First-principles data

According to DFT (r2SCAN), tetragonal Ba3Sc2O6 (space group I4/mmm, tetragonal) has a mass density of 5.38 g/cm3, a formation energy ΔEcp relative to the most competing phases of -11 meV/atom and a cohesive energy (E_coh) of 6.16 eV/atom.

According to DFT (r2SCAN), a (30-1)-oriented monoclinic BiSc3S6 surface (space group P2_1/m, monoclinic) has a surface energy per unit area of 0.47 J/m^2.

According to BEEF-vdW, H_i in orthorhombic La2Ni2Zn (space group Immm, orthorhombic) has a H–host binding energy for a single guest atom of 0.31 eV, a relaxation volume of one H interstitial of 4.7 Å^3 and a Δμ_tot of the cell upon incorporation of a single H atom of 0.00 Bohr magnetons.

At the hybrid DFT (HSE06) level, monoclinic ZnC4N2H14Br4 (space group P2_1/c, monoclinic) shows a calculated Eg of 4.18 eV.

At the DFT (r2SCAN) level, monoclinic NiAl15Ge16O48 (space group C2, monoclinic) shows a mass density of 4.26 g/cm3, a formation energy ΔEcp relative to the most competing phases of 49 meV/atom and a cohesive energy (E_coh) of 5.60 eV/atom.

According to r2SCAN+rVV10, a (001)-oriented triclinic Na2BSO4F3 surface (space group P-1, triclinic) has a surface energy per unit area of 0.36 J/m^2.

At the DFT (r2SCAN) level, NaTaO2 (space group P63/mmc) shows a V/N of 10.8 Å^3/atom.

According to HSEsol, cubic GaGe26Te27 (space group Fm-3m, cubic) has a mass density of 6.43 g/cm3 and a formation energy ΔEcp relative to the most competing phases of 39 meV/atom.

According to DFT (r2SCAN), monoclinic Dy3Lu2Te7 (space group C2/m, monoclinic) (remark: 4f levels left out) has a calculated Eg of 0.00 eV.

At the DFT (r2SCAN) level, rhombohedral SrHfP2 (space group R-3m, rhombohedral) shows a mass density of 5.99 g/cm3, a formation energy ΔEcp relative to the most competing phases of -57 meV/atom, a cohesive energy (E_coh) of 5.13 eV/atom and a density of states at the Fermi level of 0.09 per eV per atom.

According to a learned potential, harmonic, on a structure that the potential relaxed and DFT didn't, orthorhombic lanthanum tantalum oxynitride (LaTaON2) (space group Fmmm, orthorhombic) has a wavenumber of the lowest-lying q = 0 optical phonon computed with an ML potential (negative for an unstable mode) of -213 1/cm, an ω_max(Γ) (MLIP, no LO-TO splitting) of 917 1/cm, a lowest cell-doubling zone-boundary phonon frequency (MLIP, imaginary modes shown as negative) of -142 1/cm, a most negative phonon frequency (MLIP, 0 if no imaginary modes) of -213 1/cm and a highest phonon wavenumber calculated with a machine-learning force field of 917 1/cm.

At the r2SCAN+rVV10 level, rhombohedral InNbO3 (space group R-3, rhombohedral) shows an exfoliation energy normalised by in-plane area of 18.83 meV/Å^2.

According to DFT (r2SCAN), calcite-type titanium borate has a mass density of 3.77 g/cm3, a formation energy ΔEcp relative to the most competing phases of 26 meV/atom and a cohesive energy (E_coh) of 6.74 eV/atom.

At the DFT (r2SCAN) level, orthorhombic Ce2RhGe3 (space group Pmm2, orthorhombic) shows a mass density of 7.57 g/cm3, a formation energy ΔEcp relative to the most competing phases of 46 meV/atom, a cohesive energy (E_coh) of 5.03 eV/atom and a density of states at the Fermi level of 0.71 per eV per atom.

According to DFT (r2SCAN), triclinic Al7Ti8SbN16 (space group P-1, triclinic) has a shear modulus G of 195 GPa and a Young's modulus (Y) of 469 GPa.

According to DFT (r2SCAN), the (10-12) surface of Hf10Ga3Sb3 (space group P-62m) has a surface energy per unit area of 1.66 J/m^2.

According to r2SCAN+rVV10, the (100) surface of SnS2 (space group P21/c) has a surface energy per unit area of 0.13 J/m^2.

According to DFT (r2SCAN), tetragonal Ni5Ir4 (space group I4/mmm, tetragonal) has a V/N of 12.3 Å^3/atom.

According to DFT (r2SCAN), a (11-20)-oriented rhombohedral Ca2Ag12Ga5 surface (space group R-3m, rhombohedral) (remark: on the Ca2Ag2Ga3 side of (11−20), N next to Ca, H to Ag and Ca) has a dissociative adsorption barrier of gas-phase NH3 (r2SCAN) of 0.21 eV, a ΔE‡_diss(NH3*, r²SCAN) of 1.18 eV and a r2SCAN transition-state energy for NH3 dissociation of 0.209 eV.

At the band alignment (HSE06, as a correction to r2SCAN+rVV10) level, a (11-20)-oriented rhombohedral CdAlSbSe surface (space group R3m, rhombohedral) shows a HSE06 limiting injection barrier from Si of -0.08 eV, a HSE06 hole injection barrier from silicon at the most stable surface of -0.08 eV and a CBO vs Si (HSE06, most stable facet) of 0.22 eV.

At the r2SCAN+rVV10 level, tetragonal ordered Mg0.5Hg0.5Se (space group P-4m2, tetragonal) shows a mass density of 5.79 g/cm3, a formation energy ΔEcp relative to the most competing phases of 37 meV/atom and a cohesive energy (E_coh) of 2.82 eV/atom.

According to r2SCAN+rVV10, rhombohedral PbBi6Te10 (space group R-3m, rhombohedral) has a bulk modulus B of 31 GPa.

At the r2SCAN+rVV10 level, the (211) face of cubic thorium dodecaboride (ThB12) (space group Fm-3m, cubic) shows a surface energy per unit area of 3.03 J/m^2.

According to DFT (r2SCAN), Ca3FeRhO6 (space group R-3c) has a net magnetic moment μ of 0.00 Bohr magnetons per atom.

According to DFT (r2SCAN), EuOs2P2 (space group I4/mmm) has a calculated Eg of 0.00 eV.

According to the study of adsorption in BEEF-vdW (on RPBE's structures), a (001)-oriented orthorhombic Y4Pt3Ga surface (space group Pmm2, orthorhombic) has a BEEF-vdW ensemble standard deviation of the CO adsorption energy of 0.20 eV.

At the r2SCAN+U ΔSCF, scaled to measurement level, BaAlH5 (space group Pna21) shows an estimated E_abs (Ce³⁺, lowest 4f→5d) of 3.37 eV.

According to r2SCAN+rVV10, tetragonal TiIn (space group P4/mmm, tetragonal) has a V/N of 18.9 Å^3/atom.

At the hybrid DFT (HSE06) level, orthorhombic sodium tetrachloroindate (NaInCl4) (space group Pbcn, orthorhombic) shows a calculated Eg of 4.76 eV.

At the DFT (r2SCAN) level, Zr2GaC MAX phase shows a mass density of 6.45 g/cm3, a formation energy ΔEcp relative to the most competing phases of 38 meV/atom, a cohesive energy (E_coh) of 6.29 eV/atom and a density of states at the Fermi level of 0.30 per eV per atom.

According to DFT (r2SCAN), monoclinic Mo2CuP (space group C2/m, monoclinic) has a bulk modulus B of 244 GPa.

At the DFT (r2SCAN) level, tetragonal Sc6CoNi2 (space group I4/mcm, tetragonal) shows a bulk modulus B of 82 GPa.